Computed values

r2SCAN ΔSCF on r2SCAN+rVV10 geometries predicts that a surface O atom (bonded to H and 2 Zn; accepting an H bond from O; 0.2 Å above the adsorbate-free surface's top heavy atom) beside the adsorbed product of the step O-H* + GaMe3 → O-GaMe2* + CH4 on hydroxylated wurtzite ZnO(0001) (5.6 bridging OH/nm²) (θ = 0.92 nm⁻²) (remark: its lab check passed, but had no case like this; the slab has an unscreened polarization field; the product may have lower forms) has an O 1s XPS shift due to final-state effects, measured from the substrate's own peak of 1.04 eV. r2SCAN ΔSCF on r2SCAN+rVV10 geometries predicts that an Al atom (in C2H6AlO3; bonded to 2 C, and to 2 O of the surface) of the adsorbed product of the step O-AlMe2* + O3 → O-AlMe(CH2-OOOH)* (earlier: AlMe3 monomer binds at O-H and loses Me as CH4) on α-cristobalite SiO2(101) with 4.9 single silanols per nm² (coverage 0.61 per nm²) (remark: its lab check passed, but had no case like this; its calibration, in a metal, may not carry over; the product may have lower forms) has an Al 2p3/2 binding energy (referenced to the vacuum level of the adsorbate-free surface, calibrated to one measured line) of 79.47 eV. ωB97M-V//r2SCAN+rVV10 predicts that the reaction Si2H6 → SiH2(SiH3)* + H* (opening one of the surface's Si-Si bonds) on Si(100)-(2×1):Cl with one Cl per dimer atom (surface cell area 1.18 nm²) (remark: not checked against measurements) has a reaction energy from the separated reactants to the adsorbed products of 0.49 eV. r2SCAN+rVV10 predicts that the band of the O-H stretch of hydrogen-bonded OH bonded to two Al and Hf (2 modes per cell) at the reacting site after the step O-H* + HfCl4 → O-HfCl3* + HCl on hydroxyl-covered (0001) face of alpha-Al2O3 with 15.3 bridged OH groups/nm² (1.4 nm² surface cell) (remark: not checked against measurements; the product may have lower forms) has an integrated IR absorption intensity per cell, polarised along the surface normal of 8.9 km/mol. DD-RSH-CAM predicts that N-site Si (Si_N) in ordered Sc0.125Al0.875N (space group Cm) (ordered alloy, Wyckoff position 2a, coordinated by 4 Al at an average distance of 1.94 Å) has a nearest-neighbour Si–N distance, charge state +7 of 1.66 angstrom, a displacement of Si from the lattice site in charge state +7 of 2.41 angstrom, a nearest-neighbour Si–N distance, charge state +5 of 1.76 angstrom, a displacement of Si from the lattice site in charge state +5 of 1.54 angstrom, a nearest-neighbour Si–Al distance, charge state +1 of 2.34 angstrom and a displacement of Si from the lattice site in charge state +1 of 0.18 angstrom. r2SCAN on r2SCAN+rVV10 geometries predicts that one H2O molecule in Si-rich hydrogenated amorphous silicon nitride (a-SiN:H, 13 at.% H, Si52N56H16 supercell) (at the minimum-energy site of one simulation cell, centre 2.13 Å from the closest atom of the guest-free glass, closest contact H···H = 1.71 Å) (remark: not checked against measurements; the glass is a bond-switching model; for the intact gas, which may also react with the glass) has a dissolution energy (referenced to the free gas, negative if favorable) of -0.52 eV. harmonic transition-state theory on RPBE//rev-vdW-DF2 predicts that the reaction Ru(hfac)2(CO)2* + H* → Ru(hfac)(CO)2* + Hhfac* on Ru(0001) (Hhfac: hexafluoroacetylacetone (enol), hfac: hexafluoroacetylacetonate) (remark: only an estimate, as no saddle converged) has a log10 of the forward rate coefficient in s⁻¹ per surface site at 200 °C, for unit coverages of the reactants of 3.8, a log10 of the forward rate coefficient in s⁻¹ per surface site at 300 °C, for unit coverages of the reactants of 5.9, a log10 of the forward rate coefficient in s⁻¹ per surface site at 400 °C, for unit coverages of the reactants of 7.4 and a log₁₀(k_−1/s⁻¹), reverse step, per site with θ = 1 for each reacting adsorbate, T = 300 °C of -3.6. PBEsol gives monoclinic (P21/c) ZrO2 with Ti on 12.5% of the cation sites (clamped to the polar phase's (111) plane at 0% biaxial strain, in its own lowest orientation, one quasi-random Zr28Ti4O64 cell) (remark: not checked against measurements; the monoclinic phase is strongly distorted) a one third of the trace of the static dielectric tensor at fixed strain of 31.0, a clamped static ε⊥, with the long axis at approx. 55° and the twofold axis at approx. 55° to the film normal and the normal within its acute angle of 28.4, a ⟨ε∞⟩ of 5.50, a lowest principal static dielectric constant at constant strain of 19.6, an ε2^S (static, ε1^S ≤ ε2^S ≤ ε3^S, principal values) of 31.4 and a maximum principal value of the clamped static dielectric tensor (constant strain) of 41.9.